DFT results

| Formula | Case | Theory | Remark | Stable defect charge at EF − EV = 0, with EV that of GaN [e] | Charge state with the lowest formation energy for EF at the CBM of GaN [e] |
|---|---|---|---|---|---|
| N vacancy with added 2 H near the interface of pseudomorphic Al0.25Ga0.75N on GaN(0001) | Al0.25Ga0.75N/GaN interface 1, gallium-polar (0001) orientation of the GaN, 1.6 Å into the GaN | TASK | one site in one model; shallow levels aren't counted; the passivant doesn't stay bonded at the defect; its depth differs with its charge | 3 | -1 |
| Si on N's site with added H near the interface of Si3N4 on the polar faces of GaN | Si3N4/GaN interface 1, gallium-polar (0001) orientation of the GaN, 3.9 Å into the GaN | r²SCAN | one site in one model; shallow levels aren't counted; includes a wider rearrangement of the stack; its depth differs with its charge | 4 | 0.00 |